DFT results

Compound	Symmetry	System	measured	Theory	Result
Co$_{3}$Cu$_{4}$ intermetallic	R$\bar{3}$m	point defect Ni$_{\mathrm{Co}}$ (site 2 of 2), 16.7% Ni doping	-	DFT-PBEsol	N(E) within ~0.4 eV of E$_{F}$ 0.901 states/eV per atom; electron spin polarization in an energy window around E$_{F}$ -52.34 %; net spin magnetic moment per cell 7.726 μB; largest local magnetic moment (spin contribution) 1.632 μB
CdP$_{2}$Sn chalcopyrite	-	point defect Ag$_{\mathrm{Sn}}$, sublattice concentration 1/8	undoped CdP2Sn (chalcopyrite, I-42d): band gap = 1.17 eV (direct, lowest interband transition A)	DFT-HSE06	computed widest DOS gap near the Fermi level E$_{F}$ 0.842 eV; computed energy of the lowest unoccupied state relative to the highest occupied state 0.000 eV
CeY$_{2}$In$_{3}$ intermetallic	P4/mmm	-	-	DFT-PBEsol	volume per atom 25.6 A^3/atom
NiAuSnBi intermetallic	P3m1	-	-	DFT-HSE06	N(E) within ~0.2 eV of E$_{F}$ 0.359 states/eV per atom; average v$_{F}$ 9.669 10⁵ m/s